Calculated properties

With r2SCAN meta-GGA, we obtain for Gd$_{5}$Sc$_{3}$O$_{12}$ (R-3, #148) a cell volume per atom of 14 A^3/atom.